compound  method  remark  base-10 logarithm of the per-site forward rate constant in s⁻¹ at 200 °C and unit coverages  base-10 logarithm of the per-site forward rate constant in s⁻¹ at 300 °C and unit coverages  base-10 logarithm of the per-site forward rate constant in s⁻¹ at 400 °C and unit coverages  common logarithm of the rate constant of the back reaction in s⁻¹ per site, at 300 °C and unit coverages
conversion of adsorbed AlH(CH$_{3}$)$_{2}$ and adsorbed ScCl$_{3}$ into adsorbed AlH(CH$_{3}$)$_{2}$Cl and adsorbed ScCl$_{2}$ on Al/Sc-terminated Al$_{3}$Sc(111)  harmonic transition-state theory on rev-vdW-DF2  this method missed its lab check on barriers; the saddle has no imaginary mode on a rigid slab  0.8  3.0  4.6  9.5